Computed values

At the HSE12s level, NbMnAs (P-62m, No. 189) (remark: not the ground state) shows a density of states N(E) averaged over approximately EF ± 0.2 eV of 0.352 states/eV per atom, a spin polarization P close to the Fermi level of -0.12 % and a largest on-site spin moment of 3.933 μB.
According to DFT-LDA, the TaRh2 (100) surface (Cmmm, No. 65) (slab thickness = 7.8 Å) has a density of states N(E) averaged over approximately EF ± 0.2 eV of 0.871 states/eV per atom.
According to GGA-PBEsol, the (010) surface of Mg2CuNiGe2 (Ibam) (12.3 Å film) has a density of states N(E) averaged over approximately EF ± 0.2 eV of 0.541 states/eV per atom.
At the HSE level, the (110) surface of LaYAg2 (Fm-3m) (5.2 Å film) shows a density of states N(E) averaged over approximately EF ± 0.2 eV of 0.927 states/eV per atom.
According to SG4, the ordered Zr0.5Ti0.5As (11-20) surface (P-3m1, No. 164) (slab thickness = 5.5 Å) has a density of states N(E) averaged over approximately EF ± 0.2 eV of 0.584 states/eV per atom.
According to HSE, the W2Co3Pt4 (110) surface (C2/m, No. 12) (slab thickness = 10.3 Å) has a density of states N(E) averaged over approximately EF ± 0.2 eV of 0.319 states/eV per atom, a spin polarization P close to the Fermi level of 4.46 % and a largest on-site spin moment of 2.051 μB.
According to r2SCAN+SOC, the Sc3Ir2Cu (100) surface (Cmmm, No. 65) (slab thickness = 6.8 Å) has a density of states N(E) averaged over approximately EF ± 0.2 eV of 0.632 states/eV per atom.
According to optPBE-vdW, a (101) thin film of Zr4GaSi (~8 Å thick, indexed on the ordered crystal's axes, outermost Ga replaced by Cd) has a density of states N(E) averaged over approximately EF ± 0.2 eV of 1.053 states/eV per atom.
At the optB88-vdW level, the Pd5Ag (110) surface (P4/mmm, No. 123) (slab thickness = 11.7 Å) (remark: doubtful) shows a density of states N(E) averaged over approximately EF ± 0.2 eV of 1.659 states/eV per atom.
At the GGA-PBEsol level, the (110) surface of VMn2Zn (P4/mmm) (8.2 Å film) (remark: doubtful) shows a density of states N(E) averaged over approximately EF ± 0.2 eV of 0.820 states/eV per atom, a spin polarization P close to the Fermi level of -32.51 % and a largest on-site spin moment of 2.664 μB.
At the optB88-vdW level, the Sb3Te2Se2 (010) surface (C2/m, No. 12) (slab thickness = 10.7 Å) shows a density of states N(E) averaged over approximately EF ± 0.2 eV of 0.289 states/eV per atom.
According to r2SCAN+SOC, Cu2GeSTe2 (Imm2, No. 44) has a density of states N(E) averaged over approximately EF ± 0.2 eV of 0.233 states/eV per atom.
At the MS-PBEl level, the Au2AgInSb (11-20) surface (P3m1, No. 156) (slab thickness = 6.4 Å) (remark: doubtful) shows a density of states N(E) averaged over approximately EF ± 0.2 eV of 0.381 states/eV per atom.
According to GGA-PBEsol, the iron digermanide (100) surface (I4/mcm, No. 140) (slab thickness = 8.7 Å) has a density of states N(E) averaged over approximately EF ± 0.2 eV of 0.690 states/eV per atom, a spin polarization P close to the Fermi level of -20.32 % and a largest on-site spin moment of 1.338 μB.
According to r²SCAN, the Mg3PdIn (001) surface (C2/m, No. 12) (slab thickness = 8.7 Å) (remark: doubtful) has a density of states N(E) averaged over approximately EF ± 0.2 eV of 0.538 states/eV per atom.
According to HISS, the (101) surface of PdNi2Al3 (P4/mmm) (11.1 Å film) has a density of states N(E) averaged over approximately EF ± 0.2 eV of 0.304 states/eV per atom.
At the rev-vdW-DF2 level, an atomically thin sheet of ZrTi2Se6 (C2/m, No. 12) (2L) shows a density of states N(E) averaged over approximately EF ± 0.2 eV of 0.228 states/eV per atom.
At the GGA-PBEsol level, HfNiGe2 (Pmn21) shows a density of states N(E) averaged over approximately EF ± 0.2 eV of 0.386 states/eV per atom.
At the HSE level, the Ir3InAl2 (110) surface (P4/mmm, No. 123) (slab thickness = 10.5 Å) shows a density of states N(E) averaged over approximately EF ± 0.2 eV of 0.365 states/eV per atom.
At the GGA-PBEsol level, La3PSe2 (Immm, No. 71) shows a density of states N(E) averaged over approximately EF ± 0.2 eV of 0.453 states/eV per atom, a GH of 41.10 GPa, a Hill Young's modulus EH of 104.8 GPa, a Poisson's ratio νH in the Hill approximation of 0.276, a speed of sound (longitudinal, polycrystalline) of 4.629 km/s and a transverse sound velocity vt of the polycrystalline aggregate of 2.576 km/s.
At the optB86b-vdW level, the (11-20) surface of Pt2SnBi (P-6m2) (10.6 Å film) (remark: doubtful) shows a density of states N(E) averaged over approximately EF ± 0.2 eV of 0.458 states/eV per atom.
At the GGA-PBEsol level, the (100) surface of Ba3Pt7Ga2 (C2/m) (9.2 Å film) shows a density of states N(E) averaged over approximately EF ± 0.2 eV of 0.483 states/eV per atom.
According to GGA-PBEsol, the Ta5NbW6 (001) surface (Immm, No. 71) (slab thickness = 6.8 Å) has a density of states N(E) averaged over approximately EF ± 0.2 eV of 0.902 states/eV per atom.
At the MGGAC level, Pt3Cu4 (C2/m, No. 12) shows a density of states N(E) averaged over approximately EF ± 0.2 eV of 0.465 states/eV per atom.